Computed values

Crystal, Space group, System, Functional, Strong-absorption edge at α = 10 × 10⁴ cm⁻¹ [eV], Reflectance R at λ = 589 nm [%], Real part of the complex refractive index at 589 nm, Extinction coefficient κ (λ = 589 nm), Real part of the complex refractive index at 193 nm, Extinction coefficient κ (λ = 193 nm)
silver tetracyanoborate, No. 215, "+1.6% biaxial strain in the (001) plane, other dimensions held", HSE12, 6.704, 4.541, 1.542, 0.000, 1.934, 0.000